Simulation summary

Calculations on IrSi (iridium monosilicide) (space group Pnma, No. 62) (0.2 at.% excess Si) with PBEsol + transition-state theory with r²SCAN vibrations (remark: the same calculation in r2SCAN missed its lab check on diffusion in compounds; the perfect crystal would probably distort at 0 K; a lower path may exist; the crystal distorts easily, so it may depend on the cell; may not be converged with the cell's size) yield an Arrhenius activation energy of the c-axis mass-transport diffusion coefficient of complete formula units (not a tracer coefficient) at 300 °C of 3.23 eV, a lg(D_∥c/(cm²/s)) for net, non-tracer transport of complete formula units, T = 100 °C of -47.6, a lg(D_∥c/(cm²/s)) for net, non-tracer transport of complete formula units, T = 300 °C of -32.4 and a lg(D_∥c/(cm²/s)) for net, non-tracer transport of complete formula units, T = 400 °C of -28.2.

With RPBE + transition-state theory with r²SCAN vibrations, we obtain for Al3Zr (space group I4/mmm) (0.2 at.% excess Al, D023 structure) (remark: the same calculation in r2SCAN missed its lab check on diffusion in compounds; a lower path may exist) an E_a(D_f.u., ⊥ c, 300 °C) for net transport of whole formula units, non-tracer of 3.27 eV, a log10 of the mass-transport (not tracer) diffusion coefficient of whole formula units in cm²/s at 100 °C in the basal plane of -45.8, a log10 of the mass-transport (not tracer) diffusion coefficient of whole formula units in cm²/s at 300 °C in the basal plane of -30.7 and a log10 of the mass-transport (not tracer) diffusion coefficient of whole formula units in cm²/s at 400 °C in the basal plane of -26.4.